Pb4SSe2Te (R3m), -0.5% biaxial strain in the (0001) plane / PBE / lattice parameter a 4.397 Å / c 43.54 Å / density 7.834 g/cm³ / average nearest-neighbor distance ⟨dNN⟩ 3.090 Å / smallest first-neighbour distance of selenium 3.095 Å / maximum first-shell Se–neighbour separation r_max 3.116 Å
Lu2Sc2Si3 (P-6m2), pressurized to 6 GPa / PBEsol / lattice parameter a 4.384 Å / c 9.532 Å / density 5.486 g/cm³ / average nearest-neighbor distance ⟨dNN⟩ 2.557 Å